When AsCl$_{3}$ [P2$_{1}$2$_{1}$2$_{1}$, orthorhombic] (uniaxially strained by -3% along [001]) is calculated with r²SCAN+D3(BJ), the volume is 27.3 A^3/atom.
We ran DFT-PBE on Pb$_{3}$S$_{2}$Se [P$\bar{3}$m1, trigonal] (remark: doubtful: the gap is so narrow that the bands may be inverted) and found that its conduction-band effective mass is 0.11 m0.
When Pt$_{2}$In$_{3}$ [P$\bar{3}$m1, trigonal] is calculated with DFT (LDA), the calculated bandgap is 0.00 eV.
When Zr4Ti2NbMoSi8 [Cm] (-2.4% uniaxial strain along [010]) is calculated with rSCAN, the electronic density of states near the Fermi level (within about 0.4 eV) is 0.454 states/eV per atom.
When ZrGe5N8 [R-3m] is calculated with HSE06@PBE, the calculated bandgap is 2.02 eV.
When TaZnB4 [Pmmm] is calculated with DFT-PBE, the bulk modulus B$_{0}$ is 237 GPa.
When PtPdGe2 [Pmn21] (+2% uniaxial strain along [100]) is calculated with DFT-PBE, the maximum first-shell Pd–neighbour separation r$_{max}$ is 3.033 Å and the average lateral strain is -0.736 %.
We ran PBE0@PBE on a 2D sheet of ordered In$_{0.5}$Ga$_{0.5}$Te and found that its calculated bandgap is 2.75 eV.